DFT results

At the PBEsol level, a (110)-oriented MnCs2Cl6 surface in Fm-3m, #225 (film 14.3 angstroms in thickness) shows an electron affinity χ of 5.4 eV. According to HSE12s, Al3ZnTi2 in P2/m, #10 has a computed E_gap of 0.0 eV. At the r²SCAN level, HfTiCu2Si4 in P4mm shows a length of lattice vector a of 3.619 angstrom, a lattice constant c of 8.743 angstrom, a calculated density of 6.753 g/cm³, a mean distance to the closest neighbouring atom of 2.503 angstrom and a mean nearest-neighbour (NN) distance of hafnium for a coordination number of 12 of 2.840 angstrom. At the PBEsol level, NiFe3B2 in Fmm2, #42 shows a computed E_gap of 0.0 eV.